compound; space group; system; functional; remark; top optical phonon [cm-1]
ruthenium tetroxide; I-42m, #121; -; rVV10; without LO-TO splitting; 912
stannite Cu2HgSiTe4; I-42m, #121; -; DFT-r2SCAN; without LO-TO splitting; 350
CaMg5Se6; C2/m, #12; -; SevenNet-l3i5+D3(BJ) (machine-learned potential); without LO-TO splitting; 292
Nb2Mn3Sn; R-3m, #166; on the lattice of Nb2Mn3Ge; DFT-PBEsol; without LO-TO splitting; 458
Al4N3P; P-43m, #215; -; DFT-r2SCAN; without LO-TO splitting; 593
HfCrN; P4/nmm; -; PET-OMat-S (machine-learned potential); without LO-TO splitting; 525
Li3MoO3F3; R3, #146; +2% biaxial strain in the (0001) plane; DFT-r2SCAN; without LO-TO splitting; 927
YNiHgGe2; I-4m2, #119; +2.25% biaxial strain in the (001) plane; DFT-PBEsol; without LO-TO splitting; 277